| compound | symmetry | theory | result |
|---|---|---|---|
| ScMg₂Pd₂Zn₂ | C2/m | DFT-r2SCAN | elastic constant (C46) 19.3 GPa |
| CaNpO₂Br | P2₁/m | DFT-r2SCAN | electron effective mass 0.48 electron masses |
| Ti3NiN | Cmcm | DFT-r2SCAN | bulk modulus 192 GPa |
| CsMn5S8 | P1 | DFT-r2SCAN | electron effective mass 1.10 electron masses |
| CoRh₂Se₆ | C2/m | DFT-HSE06 | sizes of the largest moments within atomic spheres (Co) 1.09 μB |
| Ba₂Ag₄Zn₃In | P-4m2 | DFT-r2SCAN | bulk modulus 51 GPa |
| Ca₂NiPt₄Ga₃ | P-4m2 | DFT-r2SCAN | formation energy -0.84 eV per atom |
| NiMn₃Cl₈ | C222 | r²SCAN+U shifted to the HSE06 gap | refractive index at 589 nm (along a) 1.83; refractive index at 589 nm (along b) 1.84; refractive index at 589 nm (along c) 1.86 |
| Cu₃Al | P4/mmm | DFT-r2SCAN | interband ε2 (3 eV) 10; interband ε2 (5 eV) 7.1 |
| Sr₃TeSe₂ | P-3m1 | r²SCAN+rVV10 | electron effective mass 0.38 electron masses |
| Sc₄AuC₂Sb | P-6m2 | DFT-r2SCAN | mean Bader charge (Sc) 1.67 e; mean Bader charge (Au) -1.20 e; mean Bader charge (C) -2.23 e; mean Bader charge (Sb) -1.02 e |
| GdTa₆Cl₁₈ | R-3 | DFT-HSE06 | theoretical band gap 0.63 eV |
| Ru2OBr8 | C2/m | r²SCAN+rVV10 shifted to the HSE06 gap | refractive index at 589 nm (nearly perpendicular to the bc plane) 1.34; refractive index at 589 nm (along b) 2.85; refractive index at 589 nm (at 3° from c) 2.98 |
| Au₆InO₈Cl | Fm-3m | DFT-r2SCAN | electrons per atom (filled shells, Au 5d) 9.1; band centre from the Fermi level (filled shells, Au 5d) -4.36 eV; electrons per atom (filled shells, In 5s) 0.7; band centre from the Fermi level (filled shells, In 5s) -6.28 eV; electrons per atom (filled shells, In 5p) 0.7; band centre from the Fermi level (filled shells, In 5p) -5.11 eV |
| Sc₄As₃S | Cmmm | DFT-r2SCAN | bulk modulus 95 GPa |
| AgTi2(AsO4)3 | R-3c | DFT-r2SCAN | electrons per atom (filled shells, As 4p) 1.1; band centre from the valence band top (filled shells, As 4p) -5.79 eV; electrons per atom (filled shells, O 2p) 5.0; band centre from the valence band top (filled shells, O 2p) -3.44 eV |